Calculated properties

Formula  System  Method  Remark  E_ea (positively polarised face) [eV]  Depth of the conduction band minimum below the vacuum level of the negative polar face [eV]
Pca2_1 Hf0.5Zr0.5O2 (100) slab in vacuum (6 cation layers)  polar axis c, Hf and Zr in alternate planes, in-plane lattice relaxed, with areas as cut, bare, faces named by its polarization as cut  one-shot HSE06 on r2SCAN+rVV10 orbitals and geometries  not checked against measurements; the film left that phase as it relaxed, and what it became depends on the search; the k-mesh can miss a band edge  3.02  3.02